Calculated properties

An O atom (bonded to 1 Ga and 2 Zn; 2.58 Å from the defect) at interstitial H (charge -1; as a hydroxyl; nearest metals Ga at 2.4 Å, Ga at 2.6 Å, Zn at 2.7 Å, Ga at 3.0 Å and Ga at 3.2 Å) in gallium zinc oxide (amorphous, 5 Ga per 1 Zn) was studied in LAK on r2SCAN geometries (remark: such values missed their lab check; a learned potential made the glass; metals trap two of the electrons; includes a lasting rearrangement of the glass), where its quadrupole coupling C_Q of ¹⁷O equals 4.35 MHz.
Within RPBE//r2SCAN+rVV10, the ligand transfer F* + TiCl4 → Cl* + TiFCl3, which hands Cl to a top Mg atom (originally bonded to 5 F) on (110) surface of MgF₂ (periodic surface cell, 1.58 nm² in area) (remark: not checked against measurements; the ligand ends on another atom) is found to have a reaction energy (from the separated reactants to the separated products) of 0.28 eV.
Within GGA-PBEsol, palladium substituted for aluminum at the (112)[11̄0] symmetrical tilt grain boundary in theta-CuAl₂ (solute coverage of one atom per 0.83 nm²) (remark: not checked against measurements) is found to have a segregation energy from a substitutional site in bulk CuAl2 (negative if bound) (most stable site) of -0.81 eV.
Within r2SCAN+rVV10, Si₂H₆ on an unsupported h-BN monolayer (intact molecule, surface coverage 0.74 nm^-2) (remark: not checked against measurements) is found to have an adsorption energy (negative if bound) of -0.28 eV.
O₃ on the COD-covered Ru(0001) surface (1.3 COD nm⁻²) (1.59 nm² cell, cod: 1,5-cyclooctadiene) was studied in rev-vdW-DF2 (remark: this method missed its lab check on clean surfaces; includes a transfer of charge that depends on the cell, and is probably overstated; an adsorbed state may be short-lived; only a state on top of the layer, and a chemisorbed one may have been missed; it may split as it lands), where its adsorption energy (negative if bound) equals -0.99 eV.
Within r2SCAN+rVV10, the reaction Hf-O + NH3 → Hf-NH2 + H-O of one molecule with one Hf-O bond in amorphous HfAl₂O₅ network (lowest-lying among such bonds considered) (remark: barely checked against measurements; a learned potential made the glass; probably about 0.2 eV too low, to judge by coupled cluster on molecules; the search is unsure in glasses with a metal; the molecule may have easier ways to react; the attacked bond doesn't fully break; a higher saddle may lie on the way) is found to have a transition-state energy (relative to the free gas and the empty glass) of -0.13 eV.
the reaction Ti(N(CH3)2)2Cl2* → Ti(CH3NCH2)(N(CH3)2)Cl2* + H* on Al-terminated γ-TiAl(110) precovered with 7.3 Cl per nm² (1.37 nm² cell) was studied in r2SCAN+rVV10//rev-vdW-DF2 (remark: the same calculation in rev-vdW-DF2 missed its lab check on clean surfaces' barriers; the surface itself rearranges; the layer rearranges into a lower form than its reference; the layer has a lower arrangement that the search missed; the barrier may be too high, as the path starts above the reactants' lowest state; counts from the reactant's rearranged layer; the top may be too high, as its layer is in a higher form than the reactant's; the search may have missed a lower arrangement of the layer; may include a further rebuilding of the surface; the layer is metastable; the barrier may be too low, as DFT didn't follow the whole path; the slab's lower magnetic state isn't used), where its activation barrier from the adsorbed reactant equals 0.83 eV.
A nitrogen-on-oxygen substitution complexed with a lanthanum-on-hafnium substitution in ferroelectric orthorhombic HfO₂ (charge-state-specific ground-state geometry) was studied in HSE06 hybrid DFT (remark: not checked against measurements), where its change in formation energy at a hydrostatic volume change of -1.5% (charge +2, Fermi level at the valence band top) equals 324 meV, its change in formation energy at a hydrostatic volume change of +1.5% (charge +2, Fermi level at the valence band top) equals -329 meV, its change in formation energy at -2% biaxial strain in the (001) plane (charge +2, Fermi level at the valence band top) equals 444 meV, its change in formation energy at +2% biaxial strain in the (001) plane (charge +2, Fermi level at the valence band top) equals -439 meV, its change in formation energy at -1% strain under uniaxial stress along [100] (charge +2, Fermi level at the valence band top) equals 125 meV and its change in formation energy at +1% strain under uniaxial stress along [100] (charge +2, Fermi level at the valence band top) equals -127 meV.
A magnesium-on-aluminum substitution complexed with a magnesium-on-aluminum substitution in alpha-Al₂O₃ (No. 167) (charge 0, spin 1, about Ci symmetry, nucleus: O with 3 Al at 1.82 to 1.94 Å and 1 Mg at 1.94 Å, 2.86 Å from the atom with the most spin, mean of 2 alike) was studied in DD-PBE0 on HSE06 geometries, where its isotropic ¹⁷O hyperfine coupling a equals -1.39 MHz, its axial ¹⁷O hyperfine coupling b (A∥ = a + 2b) equals -2.20 MHz, its quadrupole coupling eQVzz/h of ¹⁷O equals 2.48 MHz and its net spin on the atom (in its Voronoi cell) equals 0.025 electrons.
Within optB88-vdW on rev-vdW-DF2 geometries, an ordered monolayer of the amine C6H7N (R-NH2 → RNH2*, R = phenyl) on pristine (100) face of ZrN (remark: this kind of calculation missed its lab check) is found to have a packing density with the lowest energy per molecule (out of 3.18, 3.82 and 4.77) of 3.18 molecules/nm².
the reaction 3 Al(CH3CH(CH2)CH3)3(g) + 2 Ni(PF3)4(g) → Ni2Al3(s) + 9/2 CH3CH(CH3)CH3(g) + 9/2 CH3C(CH2)CH3(g) + 8 PF3(g) was studied in r2SCAN+rVV10//rev-vdW-DF2 (remark: this method missed its lab check, putting depositions too far uphill), where its electronic reaction energy equals 2.18 eV, its reaction free energy with each gas at 1 bar (200 °C) equals -7.39 eV, its reaction free energy with each gas at 1 bar (300 °C) equals -9.22 eV and its reaction free energy with each gas at 1 bar (400 °C) equals -11.02 eV.
The reaction Ga(C2H5)3(g) → Ga(C2H5)2* + C2H5* (dissociative adsorption; Ga(C2H5)2 goes to the N atom and C2H5 to the In atom) at two top atoms that face each other across a trough (bare In and bare N) on clean InN(101̄0) surface (slab model with a 1.61 nm² lateral cell) was studied in rev-vdW-DF2//r2SCAN+rVV10 (remark: not checked against measurements), where its adsorption energy before reaction (negative if bound) equals -1.80 eV and its reaction energy (from the separated reactants to the product) equals -2.08 eV.
Within r2SCAN ΔSCF on HSE06 geometries, an O atom (bonded to 4 Al at 1.88 to 2.17 Å; 2.4 Å from the defect's centre; 3.2 Å into the amorphous Al2O3 from the interface at the N face (000-1) of Al0.25Ga0.75N) at an O vacancy (charge 0; 1.7 Å into the amorphous Al2O3 from the interface at the N face (000-1) of Al0.25Ga0.75N) in a stack of Al2O3 on Al0.25Ga0.75N(0001) (remark: atoms' shifts narrowly missed their lab check; one small model of the interface; the glass has partly ordered; atoms move off their sites; a bond of the stack has broken) is found to have a core-level O 1s binding-energy shift (relative to the same atom without the defect) of 0.72 eV.
RuSi (No. 221) (under uniaxial compression along [110], all other stress components relaxed) was studied in r2SCAN meta-GGA (remark: run without spin, though a magnetic state lies lower at the highest stress), where its volume change (at 0.8% compressive strain) equals -0.2 %, its volume change (at 2% compressive strain) equals -0.6 %, its volume change (at 4% compressive strain) equals -1.1 %, its volume change (at 6% compressive strain) equals -1.6 % and its volume change (at 8% compressive strain) equals -2.0 %.
Within r2SCAN meta-GGA, BeSe (F-43m) (in shear on (111) along [1-10], other stresses relaxed) is found to have a strain normal to the plane (at 21% shear strain) of 0.8 %, a strain normal to the plane (at 24.5% shear strain) of 0.9 %, a strain normal to the plane (at 28% shear strain) of 0.9 %, a strain normal to the plane (at 31.5% shear strain) of 1.0 %, a strain normal to the plane (at 35% shear strain) of 1.1 % and a strain normal to the plane (at 36.8% shear strain) of 1.4 %.
Within PBE0-D3(BJ)//ωB97X-D3(BJ), the product complex of the gas-phase ligand exchange TaH2(CH3O)3 + AlH3 → TaH3(CH3O)2 + AlH2(CH3O) (singlet) (remark: not checked against measurements) is found to have an enthalpy at 298 K relative to the separated reactants of -166.2 kJ/mol.
Within r2SCAN meta-GGA, an extra W atom in amorphous SiOₓ with x = 1.5 (total cell charge 0, mean over cells of the lowest-energy site) (remark: not checked against measurements; the glass is a bond-switching model) is found to have a solution energy (against bulk W) of 4.25 eV and a solution energy (against a free W atom) of -3.67 eV.
Within r2SCAN meta-GGA, an In atom (bonded to 6 O; 3.30 Å from the defect) at an O vacancy holding two H (charge +2; as one H on metal and a hydroxyl; the missing O was bonded to 3 In; nearest metals In at 1.9 Å, In at 2.3 Å, In at 2.7 Å, Zn at 3.3 Å and Zn at 3.4 Å) in amorphous In-Zn oxide (In:Zn = 1:1) (remark: not checked against measurements; a learned potential made the glass; includes a lasting rearrangement of the glass; without the cell's charged background, about 0.2 eV higher per unit of positive charge; with the core hole its sign may differ) is found to have an initial-state In 1s binding-energy shift (relative to its element's mean in the defect-free film) of -0.07 eV and an initial-state In 1s binding-energy shift (relative to the same atom without the defect) of 0.27 eV.
The etch step (*Si)(*SiH)Si(OH)2 + HF(g) → (*SiH)SiF(OH)2 + *SiH (HF breaking the Si-Si back bond; once the site has reacted with 1 H2O) on Si(110), with one H on each top Si atom (1.25 nm² cell) was studied in r2SCAN+rVV10 (remark: this method missed its lab check on barriers), where its activation barrier (from the adsorbed state) equals 1.54 eV, its transition-state energy (relative to the separated reactants) equals 0.97 eV and its reverse barrier equals 3.04 eV.
the fourth intermediate in the aqueous cleavage of the Si-N bond of Si(OSiH3)(NH2)2-NHSiH3 (a cluster model of silicon oxynitride) by water (helped by NH3) (3 further explicit waters, etchant at 1 mol/L, associative path; at this point: adduct) was studied in B3LYP-D4/C-PCM, where its Si-N distance (bond to the leaving group) equals 1.977 Å.
Within ωB97X-D3(BJ), the gas-phase silylation TS for SiBr₄ + Si₂Cl₆ → SiBr₃SiCl₃ + SiBrCl₃ (on the singlet potential energy surface) is found to have a Si-Br distance (breaking bond) of 2.34 Å, a Si-Br Mayer bond order (breaking bond) of 0.80, a Si-Si distance (breaking bond) of 3.15 Å, a Si-Si Mayer bond order (breaking bond) of 0.31, a Si-Si distance (forming bond) of 3.19 Å and a Si-Si Mayer bond order (forming bond) of 0.31.
Within transition-state theory on rev-vdW-DF2//r2SCAN+rVV10, the reaction O-H* + SnH4 → O-SnH3* + H2 (first ligand exchange) on hydroxylated rutile SnO₂ (110) surface with terminal and bridging OH densities of 4.7 and 4.7 nm⁻² respectively (slab model with a 1.29 nm² lateral cell) (remark: r2SCAN+rVV10 missed its lab check on barriers; sensitive to the slab's thickness) is found to have a log10 of the rate of crossing the barrier in s⁻¹ (from the gas at 1 Torr, per free site, 100 °C) of -7.9, a log10 of the rate of crossing the barrier in s⁻¹ (from the gas at 1 Torr, per free site, 200 °C) of -5.8, a log10 of the rate of crossing the barrier in s⁻¹ (from the gas at 1 Torr, per free site, 300 °C) of -4.4, a log10 of the rate of crossing the barrier in s⁻¹ (from the gas at 1 Torr, per free site, 400 °C) of -3.4, a log10 of the rate constant of crossing the barrier in s⁻¹ (from the adsorbed state, 100 °C) of -0.6 and a log10 of the rate constant of crossing the barrier in s⁻¹ (from the adsorbed state, 200 °C) of 2.0.
Within r2SCAN meta-GGA, a Zn atom (bonded to 4 O; to 5 O without the defect; 2.72 Å from the defect) at an O vacancy (charge 0; the missing O was bonded to 2 Ga and 1 Zn; nearest metals Ga at 1.5 Å, Ga at 1.6 Å, Zn at 2.7 Å, Ga at 3.0 Å and Ga at 3.5 Å) in amorphous In-Ga-Zn oxide (In:Ga:Zn = 1:4:1) (remark: not checked against measurements; a learned potential made the glass; with the core hole its sign may differ) is found to have an initial-state Zn 1s binding-energy shift (relative to its element's mean in the defect-free film) of 0.67 eV and an initial-state Zn 1s binding-energy shift (relative to the same atom without the defect) of 0.98 eV.
Interstitial germanium (Geᵢ) diffusion in ZrC (No. 225) was studied in r2SCAN meta-GGA (remark: not checked against measurements), where its migration barrier (in all three dimensions) equals 2.90 eV, its solution energy at the highest saddle (against bulk Ge) equals 8.60 eV, its energy of the true interstitial above the lowest form, where it takes a host atom's site equals 1.07 eV and its migration barrier as a true interstitial, never resting on a host atom's site equals 1.83 eV.
Within PBEsol on r2SCAN+rVV10 geometries, Ruddlesden-Popper-type Ca₄Zr₃O₁₀ (P21/c phase under -2% (001) epitaxial strain, Ruddlesden-Popper aristotype axes chosen so that a ≤ b) (remark: not checked against measurements; the Ruddlesden-Popper cell can't hold tilts that may lower it) is found to have a mean Born effective charge of O along a of -2.70 e, a mean Born effective charge of O along b of -2.70 e and a mean Born effective charge of O along c of -2.59 e.
the aqueous-phase reaction of HF with the cyclic silicon nitride cluster SiF₂NH(SiH₂NH)₃ that breaks the Si–N bond of SiF₂-NH (associative alternative to the lowest reaction path identified, at 1 M etchant with 3 more explicit waters) was studied in r2SCAN-D4/SMD//B3LYP-D4 (remark: this method missed its lab check; ωB97M-V's Si-N barriers are far below those from measured etch rates), where its Gibbs energy barrier at 25 °C (largest rise from the reactants or any minimum reached first) equals 30.8 kJ/mol.
WO₃ etching in water (cluster WO₂(OH)-OWO₂OH, W-O bond broken by 2 HF) (1 M pre-complexed etchant, +3 explicit H2O, new metal-ligand bond forms first) was studied in LC-ωPBE-D3(BJ)/SMD//B3LYP-D4 (remark: this method missed its lab check; includes the metal's uptake of water; the metal may hold too few waters; forms with a further bridge, which can be much lower, were left out), where its Gibbs energy of the reactant complex relative to the separated reactants (25 °C) equals -12.8 kJ/mol, its Gibbs energy of the first transition state relative to the separated reactants (W-F forms and H transfer, 25 °C) equals -6.9 kJ/mol, its Gibbs energy of the first intermediate relative to the separated reactants (with the bond whole and a new group other than water on the metal, 25 °C) equals -60.0 kJ/mol, its Gibbs energy of the second transition state relative to the separated reactants (H transfer, 25 °C) equals -23.0 kJ/mol, its Gibbs energy of the second intermediate relative to the separated reactants (with the bond whole and a new group other than water on the metal, 25 °C) equals -34.4 kJ/mol and its Gibbs energy of the third transition state relative to the separated reactants (W-O breaks, 25 °C) equals -8.3 kJ/mol.
Within BEEF-vdW on rev-vdW-DF2 geometries, an ordered monolayer of the sulfonic acid C18H38O3S (R-SO3H → RSO3* + H*, R = octadecyl, H* on a surface anion) on bare GaN(10-10) (2.43 molecules per nm², 2 per cell) (remark: not checked against measurements) is found to have a reaction energy per molecule (from the uncoated surface and the gas, negative if favourable) of -4.67 eV.
Within r2SCAN + T-matrix and Boltzmann transport, the carbon interstitial in zinc-blende GeSi (modeled as ordered, spin-1/2 defects of charge +1 at 1 × 10²⁶ m⁻³, scattering by free carriers omitted) (remark: this method missed its lab check on dopants that give free carriers; leaves out scattering by the defect's spin or reorientation; the real, disordered material conducts heat much less well) is found to have a reduction of the lattice thermal conductivity at 300 K of 64 % and an added thermal resistivity at 300 K of 14 m K/kW.
Within DD-RSH-CAM, a barium-on-aluminum substitution in Ga₇AlAs₈ (No. 216) (chemically ordered alloy) (remark: spin-orbit coupling matters here, and is left out; this method missed its lab check) is found to have a transition level above valence band (+1/0) of 0.30 eV, a transition level below conduction band (+1/0) of 1.40 eV, a transition level above valence band (0/-1) of 0.79 eV and a transition level below conduction band (0/-1) of 0.91 eV.
An O atom (bonded to 2 In and 2 Zn; 2.97 Å from the defect) at an O vacancy (charge 0; the missing O was bonded to 3 In and 2 Zn; nearest metals In at 1.5 Å, In at 2.3 Å, In at 2.4 Å, Zn at 2.4 Å and Zn at 2.5 Å) in amorphous mixed oxide of indium, gallium and zinc in the atomic proportions 4:1:1 was studied in HSE06 on r2SCAN geometries (remark: such values missed their lab check; a learned potential made the glass), where its quadrupole coupling C_Q of ¹⁷O equals -1.79 MHz.
Within r2SCAN with a full core hole, an O atom (neighbours Ga at 1.81 Å (which has 4 O), Ga at 1.85 Å (4 O), Zn at 2.00 Å (4 O)) in gallium zinc oxide (amorphous, 2 Ga per 1 Zn) (undefected host, quenched structure no. 7, broadening width 1 eV, energies corrected to reproduce the experimental peak in ZnO) (remark: such values missed their lab check; a learned potential made the glass) is found to have an onset of the O K-edge absorption (where the cross-section reaches 0.25 Mb) of 532.58 eV, a centroid of the O K-edge absorption (over 528 to 548 eV) of 538.73 eV, a peak energy of the O K-edge absorption (1st of 2 peaks) of 535.0 eV and a peak energy of the O K-edge absorption (2nd of 2 peaks) of 545.8 eV.